Simulation summary

## H-terminated Si(111) (one H per surface Si atom), band of the torsion of CH3 bonded to C (mixed with the Hf-N stretch of N bonded to two C and Hf; torsion of CH3 bonded to N; one mode per cell) at the reacting site after the step Si-H* + Hf(NEtMe)4 → Si-Hf(NEtMe)3* + HNEtMe, A_cell = 1.2 nm²
GGA-PBEsol results
remark: not checked against measurements; the product may have lower forms
infrared intensity (per cell, field normal to the surface): 0.0 km/mol

## NH₂/NH-terminated β-Si₃N₄(0001) (6.0 NH₂ nm⁻², 6.0 NH nm⁻²), band of the antisymmetric N-H stretch of weakly hydrogen-bonded NH2 bonded to Si (4 modes per cell) at the reacting site before the step N-MoF5* + NH3 → N-MoF4(NH2)* + HF (earlier: MoF6 binds at N-H and loses F as HF; one surface proton had also moved), A_cell = 1.5 nm²
GGA-PBEsol results
remark: not checked against measurements
infrared intensity (per cell, field normal to the surface): 30 km/mol